Computed values

We ran TASK on an N vacancy near the interface of Si4O5N2 on Si(001) (3.7 Å into the amorphous Si4O5N2 from interface 2, at a site bonded to 3 Si) (remark: one site in one model; shallow levels aren't counted; the defect moves or rebonds away from this site) and found that its q for all E$_{F}$ within the Si band gap is 1 e.